Task: estimate the DFT (PBE) result for ordered W0.25Mo0.75N (C2/m, #12).
Answer: frequency of the lowest Γ-point optical mode (negative values denote imaginary frequencies) 60.34 cm-1

Task: estimate the MACE-MPA-0 (machine-learned potential) result for Cs2AgBiBr6 (P4/mmm, #123) (P4/mmm order with 33% unlike pairs).
Answer: configurational energy (Fm-3m ordering taken as zero) 38.06 meV/atom